crystal & symmetry & theory & remark & result \\
\hline
Rh2MnIn & Fm-3m & r2SCAN & - & real part of the dielectric function at 633 nm 0.17; imaginary permittivity ε″ at 633 nm 19 \\
monoclinic La$_{2}$RuZn & P2$_{1}$/m & r2SCAN & elastically unstable & stiffness matrix element C$_{46}$ -3.7 GPa \\